First-principles data

CaYSc2S4 [P2/m] was studied in r²SCAN, where its second-order elastic constant C46 equals 25.2 GPa.
CrRh3Pt2 [No. 65] was studied in r²SCAN, where its unsigned on-site spin magnetic moment (Cr, w/ SOC) equals 2.59 μB.
CaCoF6 [R-3] was studied in r2SCAN+U, where its Curie-Weiss temperature θ_CW equals -0.61 K.
YNi12B6 [R-3m] was studied in r²SCAN, where its compression modulus equals 214 GPa.
Within r²SCAN, SrLa(BO3)2 [No. 15] is found to have a Sr 4d contribution to N(E_F) in states per eV per Sr atom of 0.029, a La 5d contribution to N(E_F) in states per eV per La atom of 0.037, a La 4f contribution to N(E_F) in states per eV per La atom of 0.025, a B 2p contribution to N(E_F) in states per eV per B atom of 0.002 and an O 2p contribution to N(E_F) in states per eV per O atom of 0.34.
Within r2SCAN+rVV10, Cs2Mg2Te2Se [No. 12] is found to have an energy offset between the first and second valence bands of 0.07 eV.
Within r2SCAN+rVV10, Ba6RhN2Cl3 [No. 12] is found to have a formation energy per atom of -1.53 eV atom⁻¹.
Mg2CoTa2O8 [No. 15] was studied in r2SCAN+U shifted to the HSE06 gap, where its direct optical absorption onset E_onset at 1 μm⁻¹ equals 4.59 eV, its calculated onset–gap separation (E_onset − E_gap) equals 0.25 eV, its direct optical absorption onset E_onset at 10 μm⁻¹ equals 5.61 eV, its direct-transition absorption coefficient α(589 nm) equals 0.00 per μm and its photovoltaic efficiency limit of a 0.5 μm film from direct optical transitions equals 0.0 %.
Within r²SCAN, CrCoNi3 [P21/m] is found to have a principal EFG component V_zz at the Cr site of 1.36 ×10²¹ V/m², a Cr quadrupolar asymmetry parameter η_Q of 0.41, an absolute value of the nuclear quadrupole coupling constant of chromium of 4.93 MHz, a highest ν_NQR(Cr) of 2.53 MHz, a principal EFG component V_zz at the Co site of -2.23 ×10²¹ V/m² and a Co quadrupolar asymmetry parameter η_Q of 0.90.
YZr6Sn4 [R-3m] was studied in r²SCAN (remark: metallic, and in good metals electrons carry most of the heat), where its B/G equals 3.15, its longitudinal sound velocity equals 4.41 km s⁻¹, its v_t equals 2.08 km s⁻¹, its v_m equals 2.34 km s⁻¹, its Θ_D equals 244 K and its lower limit of lattice thermal conductivity equals 0.58 W m⁻¹ K⁻¹.
CaLa2As2 [No. 127] was studied in r2SCAN+rVV10, where its R(450 nm) equals 36 %, its R(550 nm) equals 33 %, its R(633 nm) equals 34 % and its R(650 nm) equals 35 %.
Within r²SCAN, RhAs2 [Pnnm] is found to have a closest Rh–As contact distance of 2.45 Å.
Within r²SCAN, Sc4ZnGeC2 [No. 187] is found to have a mean atomic volume of 16.9 Å³ per atom.
Within r2SCAN shifted to the HSE06 gap, Tl2UO4 [No. 139] is found to have a refractive index extrapolated to infinite wavelength of 2.19, a clamped-ion dielectric permittivity ε(∞) of 4.81, an index of refraction n for 589 nm light of 2.27, a static electronic birefringence of 0.083, a Δn at 589 nm of 0.078 and a ν_d of 22.
Ba2Mg4AuGe3 [No. 115] was studied in r²SCAN, where its calculated band-gap energy equals 0.00 eV.
Within r2SCAN+rVV10, Pd2S3 [No. 63] is found to have a calculated band-gap energy of 0.36 eV.
Within r²SCAN, Nb2VW [No. 225] is found to have an interband contribution to ε_2 at 3 eV of 20 and an interband contribution to ε_2 at 5 eV of 17.
Within r2SCAN+rVV10, C10H8IN3NiO [No. 12] is found to have a calculated minimum direct band gap with spin-orbit coupling of 1.88 eV.
Within r2SCAN+U, FeCO3 [No. 15] is found to have an electron band mass of 3.50 mₑ.
Within r²SCAN, Y2Ru5AlSi2 [No. 127] is found to have an occupation n_3p per Si atom of 2.6 and a Si 3p-band center vs. E_F (occupied states) of -3.93 eV.
Within r2SCAN+U, Mn2(HPO3)F2 [No. 62] is found to have an electron band mass of 1.40 mₑ.
Within r²SCAN, rhombohedral GdOF is found to have an average Bader volume per Gd atom of 14.2 Å³, an average Bader volume per O atom of 14.3 Å³ and an average Bader volume per F atom of 12.9 Å³.
Within r²SCAN, Cs3KZn2H8 [No. 164] is found to have an occupation n_1s per H atom of 1.6 and an occupied H 1s band center relative to the valence band maximum of -1.27 eV.
MnFeB2 [No. 31] was studied in r²SCAN, where its average Bader volume per Mn atom equals 8.8 Å³, its average Bader volume per Fe atom equals 9.0 Å³ and its average Bader volume per B atom equals 7.6 Å³.